Calculated properties

the aqueous cleavage of the Sn-O bond of Sn(OH)3-OSn(OH)3 (a cluster model of SnO2) by HF2⁻, 2 further explicit waters, etchant at 1 mol/L, a path on which the metal first binds the new group by PBE0-D3(BJ)/SMD//B3LYP-D4 (remark: this method missed its lab check; includes the metal's uptake of water; the metal may hold too few waters; forms with a further bridge, which can be much lower, were left out) => Gibbs energy ΔG of the post-reactive complex relative to the reactants at infinite separation (25 °C) -86.9 kJ/mol
the aqueous cleavage of the Si-N bond of Si(OH)3-NHSi(OH)3 (a cluster model of silicon nitride) by HO2⁻ (keeping its O-O bond), 3 further explicit waters, etchant at 1 mol/L, associative path by r2SCAN-D4/SMD//B3LYP-D4 (remark: this method missed its lab check) => Gibbs energy ΔG of the post-reactive complex relative to the reactants at infinite separation (25 °C) -56.8 kJ/mol
Si–O bond cleavage in Si(OSiH₃)₃-OSiH₃ (SiO₂ cluster model) by HF with H₃PO₄ in aqueous solution, 3 further explicit waters, etchant at 1 mol/L, its parts already together, associative path by r2SCAN-D4/SMD//B3LYP-D4 (remark: this method missed its lab check) => Gibbs energy ΔG of the post-reactive complex relative to the reactants at infinite separation (25 °C) 24.3 kJ/mol
cleavage of the Si–Ge bond by aqueous OH⁻ in the Si(GeH₃)(OH)₂-GeH₃ cluster model of SiGe, 6 further explicit waters, etchant at 1 mol/L, associative path by ωB97M-V/C-PCM//B3LYP-D4 (remark: this method missed its lab check) => Gibbs energy ΔG of the post-reactive complex relative to the reactants at infinite separation (25 °C) -108.4 kJ/mol